DFT results

According to DFT (PBEsol), In₂Al₂PSbAs₂ in Pm has a volume per atom of 26 A^3/atom. At the DFT (PBEsol) level, Cd₃HgBi₄As₄ in P3m1 shows a volume per atom of 26 A^3/atom. At the HSE06 hybrid DFT level, chalcopyrite CuBSe2 in I-42d (-4.5% uniaxial strain along [001], other dimensions held) shows a computed minimum direct band gap of 2.074 eV, an E_strain of 15.21 meV per atom and a uniaxial stress σ (positive in tension) of -6.371 GPa. At the HISS level, Ge₂P₂Te₅ in P3̄m1 (on the lattice of Ge2As2Te5) shows a computed band gap of 0.5 eV. According to r2SCAN meta-GGA, SnSe₂O₆ in P2₁/c (-1.2% biaxial strain in the (100) plane) has a volume per atom of 15 A^3/atom. At the HSE06 hybrid DFT level, La₂Rh₂AlSi in P4mm shows a density of electronic states g(E) within roughly 0.2 eV on either side of the Fermi level of 0.366 states/eV per atom, an arithmetic mean of the Voigt and Reuss shear moduli of 43.34 GPa, an E_VRH of 106.8 GPa, an elastic stiffness c11 of 167.8 GPa, an elastic stiffness c12 of 62.77 GPa and an elastic stiffness c13 of 36.35 GPa. At the AM05 level, PbZn₃TeSe₃ in Pm shows a computed minimum direct band gap of 1.575 eV. According to MS-PBEl, Ag₂Ga₂TeS₃ in C2 has a hole effective mass mh* harmonically averaged over directions of 0.346 m₀. According to HSE06 hybrid DFT, In₃BPSb₃ in R3m has a density of electronic states g(E) within roughly 0.2 eV on either side of the Fermi level of 0.041 states/eV per atom. At the r2SCAN meta-GGA level, Zr₂Ti₃VO₂ in Imm2 (-3.6% uniaxial strain along [010]) shows a lattice parameter along the a axis of 4.652 angstrom, a lattice parameter b of 5.751 angstrom, a c-axis length of 8.425 angstrom, a mass density of 6.026 g/cm³, a mean nearest-neighbor separation of 2.125 angstrom and a shortest center-to-vertex distance in the Zr coordination polyhedron of 2.326 angstrom. According to DFT (PBEsol), FeAsTe in P2₁/c (-3% uniaxial strain along [010]) has a computed band gap of 0.7 eV. According to HSE06 hybrid DFT, Gd₃GaO in P4̄m2 has a volume per atom of 22 A^3/atom.